First-principles data

Crystal, Case, Method, Remark, Result
N on O's site near the interface of amorphous HfO2 on amorphous InGaZn4O7, "1.9 Å into the amorphous InGaZn4O7 from interface 2, at a site bonded to 1 Ga + 1 In + 2 Zn", HSE06, one site in one model; a metastable level; the glass itself may hold the carrier; a nearby site is lower; a lower state of another sort isn't counted; includes a wider rearrangement of the stack; not converged with the cell's size; this method missed its lab check, "defect level (+5/+4) above EV of a-InGaZn4O7 2.15 eV; EC − Et (+5/+4, a-InGaZn4O7) 0.32 eV; defect level (+5/+4) above EV of a-HfO2 2.17 eV; EC − Et (+5/+4, a-HfO2) 3.38 eV; defect level (+4/+3) above EV of a-InGaZn4O7 1.84 eV; EC − Et (+4/+3, a-InGaZn4O7) 0.63 eV"
boron interstitial close to the amorphous Al2O3/amorphous InGaZn4O7 interface, "within amorphous InGaZn4O7, 1.2 Å off interface 1, attached to 3 O in charge state q = +3, to 3 O in charge state q = +1", TASK, one site in one model; a metastable level in HSE06; includes a wider rearrangement of the stack; not converged with the cell's size; its depth differs with its charge; the same calculation in HSE06 missed its lab check, defect level (+2/+1) above EV of a-InGaZn4O7 1.15 eV